Computed values

Formula, Symmetry, Case, Method, Remark, Result
baddeleyite-type HfO2, -, "W interstitial defect, charge +1, spin 1/2, about C1 symmetry, nucleus: Hf with 7 O at 2.07 to 2.31 Å and 1 W at 2.59 Å, 2.59 Å from the atom with the most spin", r²SCAN on HSE06 geometries, -, ∫(ρ↑ − ρ↓) dV over the atom's Voronoi cell 0.011 electrons
the gas-phase ion-pair formation e⁻ + Hf(OiPr) → Hf⁺ + OiPr⁻ + e⁻, -, -, CCSD(T)//ωB97X-D3(BJ), not checked against measurements; an atom's spin-orbit lowering may be too small, minimum energy thermochemically required for the reaction at 0 K 10.05 eV
a-Si3N4 with an areal density of 4.3 per nm² for NH2 and 4.3 per nm² for NH, -, "bis(ethylcyclopentadienyl)ruthenium adsorbed on a full inhibitor layer of butanoic acid (bound by nPrCOOH + NH2* → C4H7O2* + NH3; 4.3 per nm²), A = 1.16 nm², P = 10 Pa", transition-state theory on ωB97M-V//r²SCAN+rVV10, not checked against measurements; one patch of a glass that a learned potential made; the slab has a lower form; with estimated vibrations, "log10 of the equilibrium fractional coverage of the molecular (non-dissociated) precursor state at 250 °C, ignoring its reactions -5.7"
first intermediate in the aqueous cleavage of the Si-N bond of Si(NH2)3-N(SiH3)2 (a cluster model of silicon nitride) by water (helped by H2PO4⁻), -, "3 further explicit waters, etchant at 1 mol/L, associative path; at this point: adduct", ωB97M-V/SMD//B3LYP-D4, -, Wiberg bond index (WBI) for the Si-N bond to the departing group 0.67; IAO atomic charge at the Si centre 1.70 e; q_IAO(leaving N) -1.33 e; Wiberg bond order of the new Si–O bond 0.45
Al3V, I4/mmm, "substitutional V on the Al sublattice paired with a single Al vacancy, D0₂₂ phase", GGA-PBEsol, the same calculation in r2SCAN missed its lab check on diffusion in compounds; uses lower magnetic states in which it wasn't relaxed, "migration barrier in the basal plane 1.07 eV; sum of defect formation energy and basal-plane migration barrier, stoichiometric crystal at 300 °C 3.88 eV; migration energy in the basal plane, referenced to the lowest-energy metastable state on the migration path 0.65 eV; migration barrier along c 1.28 eV; defect formation energy plus migration barrier along the c axis, stoichiometric crystal at 300 °C 4.09 eV"
gas-phase reaction SnH3(NHtBu) → SnH3(NH2) + Me2C=CH2, -, -, ωB97M-V//PBE0-D3(BJ), not checked against measurements, enthalpy change of the reaction at 298 K 62.5 kJ/mol; Gibbs energy change on reaction at 298 K and 1 bar 9 kJ/mol; Gibbs energy change on reaction at 500 K and 1 bar -28 kJ/mol; Gibbs energy change on reaction at 700 K and 1 bar -64 kJ/mol
gas-phase ion-pair formation e⁻ + SiMe2(SMe) → SiMe2⁺ + SMe⁻ + e⁻, -, -, ωB97M-V//ωB97X-D3(BJ), not checked against measurements, minimum energy thermochemically required for the reaction at 0 K 8.51 eV
cubic CaAuBi, -, r2SCAN-optimized geometry, HSE, "without dispersion, so weakly bound layers or chains may lie too far apart; its Fermi surface is small, so slight doping could change this greatly", ρ₀λ product (constant mean free path approximation) 184 ×10⁻¹⁶ Ω m²
"aqueous conversion of [Co(C6H6O7)(H2O)3] (octahedral, quartet, ligand bound by 1 alcohol OH and 2 carboxyl O, protonated at carboxyl O and coordinated alcohol O) to [Co(C6H6O7)(H2O)5] (octahedral, quartet, ligand bound by 1 carboxyl O, protonated at alcohol O and carboxyl O)", -, "balanced by liquid water; ligand, in any protonation state: citrate", LC-ωPBE-D3(BJ)/SMD//B3LYP-D4 with no outer waters, not checked against measurements, change in standard Gibbs free energy at 25 °C 26.5 kJ/mol
adsorbed C2H4 on Al-terminated RuAl(100), -, -, r²SCAN+rVV10//rev-vdW-DF2, the same calculation in rev-vdW-DF2 missed its lab check on binding energies, "ΔG of adsorption at 200 °C and a pressure of 10 Pa, harmonic adsorbate model 0.37 eV; ΔG of adsorption at 300 °C and a pressure of 10 Pa, harmonic adsorbate model 0.62 eV; ΔG of adsorption at 400 °C and a pressure of 10 Pa, harmonic adsorbate model 0.86 eV"
opening of the adsorbed cyclo[C(CH)CCCHCH] ring into CHC(C)CHCHC* on Si-terminated NiSi2(111), -, -, harmonic transition-state theory on RPBE//rev-vdW-DF2, the saddle has no imaginary mode on a rigid slab, "200 °C forward rate constant, log10(k/s⁻¹) -5.6; 300 °C forward rate constant, log10(k/s⁻¹) -2.3; 400 °C forward rate constant, log10(k/s⁻¹) 0.0"
bare In0.5Ga0.5As(110), -, "etch step *InCl2 + Cl2(g) → *InCl2-Cl + Cl (on 1 As and 1 In) (Cl2 splitting its Cl-Cl bond; once the site has reacted with 2 Cl2), 1.46 nm² cell", HSE06-D3(BJ)//r²SCAN+rVV10, not checked against measurements; a barrierless path may exist; a lower path may exist; a surface atom is also pulled from its site; the alloy is an ordered stand-in; the reacting atom has left the lattice; the saddle may be that of another motion, "reverse activation barrier, E_a,rev 1.31 eV"
CaPb3, Pm-3m, r2SCAN-optimized geometry, r²SCAN + Boltzmann transport with a constant relaxation time, this method missed its lab check on Hall coefficients for a constant mean free path; the lattice has imaginary phonons at 295 K in one or more functionals, "ordinary Hall effect (OHE) coefficient at 295 K (weak field, negative for electrons) -8.16 ×10⁻¹⁰ m³/C"
IrO2, P42/mnm, -, RPBE + Boltzmann transport, the same calculation in r2SCAN missed its lab check, "a-axis phonon-limited resistivity at 673 K 27.8 micro-ohm cm; ρ_ph along the c axis at 673 K 45.7 micro-ohm cm; ρ_ph,avg at 673 K (average over directions) 32.0 micro-ohm cm"
surface reaction SiBr4_ads → SiBr3_ads + Br_ads on single-crystal Mo(321), -, -, RPBE//rev-vdW-DF2, "it probably has a faster way to split; no saddle, as the path falls straight to the products; a reactant or product has no intact minimum", peak energy of the proposed reaction pathway with respect to the gaseous reactant -1.12 eV
AlN, -, "Se on the N site, q = -1, defect density 1×10²⁰ cm⁻³, without phonon-carrier scattering", PBEsol (partly with r²SCAN force constants) + T-matrix and Boltzmann transport, the same calculation in r2SCAN missed its lab check on dopants that give free carriers; the defect's scattering is probably a little low, "avg. phonon-defect scattering rate (ΔIFC only, f = 2 THz) 0.70 ns⁻¹; avg. phonon-defect scattering rate (ΔIFC only, f = 3 THz) 3.9 ns⁻¹; avg. phonon-defect scattering rate (ΔIFC only, f = 4 THz) 15 ns⁻¹; avg. phonon-defect scattering rate (ΔIFC only, f = 6 THz) 160 ns⁻¹; avg. phonon-defect scattering rate (ΔIFC only, f = 8 THz) 180 ns⁻¹; avg. phonon-defect scattering rate (ΔIFC only, f = 12 THz) 120 ns⁻¹"
bare (0001) surface of α-Al2O3, -, "Al atom (in C4H10AlO; bonded to O and C, and to 3 O of the surface) of reacted AlMe2(OiPr) (split into C4H10AlO (on Al and O) and CH3 (on Al)), 0.73 nm⁻² coverage", HSE06 ΔSCF on r²SCAN+rVV10 geometries, not checked against measurements; other products may be lower, Al 2p3/2 binding energy shift vs. gaseous dimethylaluminum isopropoxide (reference Al bonded to O and 2 C) 0.52 eV
a-HfO2/1L-MoS2 heterostructure, -, Hf atom (bonded to 6 O at 2.02 to 2.46 Å; 2.1 Å from the defect's centre; 2.0 Å into the amorphous HfO2 from the interface) at an O dangling bond (backed by one Hf) (charge -1; 2.0 Å into the amorphous HfO2 from the interface) in a stack, r²SCAN ΔSCF on HSE06+D3(BJ) geometries, atoms' shifts narrowly missed their lab check; one small model of the interface; the frozen core made Hf's shifts 21% too large in test molecules, Hf 4f CLS vs. mean BE inside defect-free a-HfO2 -0.41 eV
the gas-phase dissociative electron attachment e⁻ + MgCp(NHMe) → MgCp⁻ + NHMe, -, -, r²SCAN-D4//ωB97X-D3(BJ), not checked against measurements, minimum energy thermochemically required for the reaction at 0 K 2.14 eV
aqueous cleavage of the Si-Si bond of SiH3-SiH3 (a cluster model of silicon) by F⁻ with NH4⁺, -, "associative alternative to the most favorable pathway found, 1 M etchant as a preformed complex, 3 added explicit waters", r²SCAN-D4/SMD//B3LYP-D4, "this method missed its lab check; rough, as a constrained structure stands in for a saddle", "ΔG‡(25 °C, largest rise from reactants or any earlier minimum) 95.6 kJ/mol"
AlSb, F-43m, Te on Sb's site, HSE, "a charge may not be stable; spin-orbit coupling matters here, and is left out; this method missed its lab check", (+/−) level relative to the valence band maximum 1.69 eV; (+/−) level's depth below the conduction band minimum 0.07 eV
the gas-phase dissociation EtCHO⁺ → C2H5⁺ + HCO, -, parent molecule: propanal, ωB97M-V//ωB97X-D3(BJ), not checked against measurements, dissociation energy at 0 K 1.69 eV
the gas-phase dissociative ionization e⁻ + IrBr(CO)2 → Ir(CO)2⁺ + Br + 2 e⁻, -, -, r²SCAN-D4//ωB97X-D3(BJ), not checked against measurements; a ground state's spin is unsure, minimum energy thermochemically required for the reaction at 0 K 12.17 eV
GaN, -, "Sb on the Ga site, charge +2, atom: N with 1 Sb at 1.99 Å and 3 Ga at 2.01 to 2.02 Å, 2.0 Å from the defect", PBEsol ΔSCF on r²SCAN geometries, such values missed their lab check, N 1s core-level binding energy shift from the defect-free crystal 1.56 eV